Crystal & Space group & Functional & Result \\
\hline
Mo$_{2}$V$_{3}$TiC$_{3}$ & P3m1 & PBEsol & density of states within about 0.2 eV of the Fermi level 0.605 states/eV per atom \\
Heusler Co2MnSb & Fm-3m & HSE06 & density of states within about 0.2 eV of the Fermi level 0.202 states/eV per atom; spin polarisation near the Fermi level 44.10 %; largest spin moment on one atom 3.870 μB \\